DFT results

[DFT-r2SCAN] zinc-blende SiC, Fe hopping between interstitial positions, path: the lowest for long-range travel, charge 0 (remark: not checked against measurements): diffusion barrier at -1.5% volume change under isotropic (hydrostatic) strain = 2.932 eV, diffusion barrier at +1.5% volume change under isotropic (hydrostatic) strain = 2.705 eV, migration energy at -2% biaxial strain in the (001) plane for the most favorable orientation = 2.905 eV, migration energy at +2% biaxial strain in the (001) plane for the most favorable orientation = 2.512 eV, activation energy for migration in the most favorable orientation, uniaxially stressed along [110] to -1% strain = 2.783 eV, activation energy for migration in the most favorable orientation, uniaxially stressed along [110] to +1% strain = 2.634 eV